## periodic (111) heterostructure of alternating SrZrO₃ and BaZrO₃ perovskite layers, alternating layers 3 and 1 cation planes thick, mechanically free
DFT (LDA) results
remark: not checked against measurements
total energy relative to the perovskite end members (0.75 SrZrO₃ + 0.25 BaZrO₃): 39.6 meV per formula unit